Compound  System  Method  Remark  Harmonic wavenumber [cm-1]
α-cristobalite SiO2(101) with 4.9 single silanols per nm²  band of the O-H stretch of weakly hydrogen-bonded OH bonded to Si (one mode per cell) at the reacting site before the step Hf-O-H* + SiMe3(NMe2) → Hf-O-SiMe3* + HNMe2 (earlier: HfCl4 binds at O-H and loses Cl as HCl, then H2O replaces the grafted group's Cl with OH, releasing HCl (three times)), 1.6 nm² cell  rev-vdW-DF2  such values missed their lab check in r2SCAN+rVV10  3530